Simulation summary

[r2SCAN on r2SCAN+rVV10 geometries] β-Si3N4(0001) (6.0 NH2/nm², 6.0 NH/nm²), F atom (in F4H2MoN; bonded to Mo; accepting an H bond from N; one of 3 alike) of the adsorbed product of the step N-MoF5* + NH3 → N-MoF4(NH2)* + HF (earlier: MoF6 binds at N-H and loses F as HF), coverage 0.67 per nm² (remark: the product may have lower forms): ground-state q_Bader(F) = -0.67 e, Q_Bader of F (final state, incl. core-hole charge) = 0.01 e, increase in the adsorbate's Bader electron population with the core hole (an overestimate of the charge transfer) = 0.23, range of initial-state F 1s core-level shifts among like atoms (max − min) = 0.55 eV